Simulation summary

When Ga3K2 (I4/mmm) is calculated with r2SCAN, the density-of-states mass of conduction electrons is 0.74 mₑ, the effective DOS Nc (T = 300 K) is 1.6e+19 cm^-3, the energy of the next conduction band above the lowest one is 0.50 eV, the hole effective mass is 0.99 mₑ, the hole density-of-states effective mass is 2.6 mₑ and the effective valence band density of states (300 K) is 1e+20 cm^-3.

We ran r²SCAN+rVV10 on KSb2 (C2/m) and found that its VB1–VB2 splitting is 0.37 eV.

We ran r2SCAN on Nb2PaRbO8 (P-3m1) and found that its electronic band gap at the r2SCAN level without SOC is 3.79 eV.

We ran r2SCAN on Pt3Co (Cmmm) and found that its unscreened Drude ħω_p is 6.59 eV, its minimum principal-axis bare plasma energy ħω_p,min is 5.86 eV, its plasmonic quality factor −ε1/ε2 at 633 nm is 0.67, its absorptance averaged over the solar spectrum in the opaque limit is 27 %, its fraction of daylight transmitted by a 10-nm-thick film is 18 % and its hyperbolic bandwidth is 0.00 eV.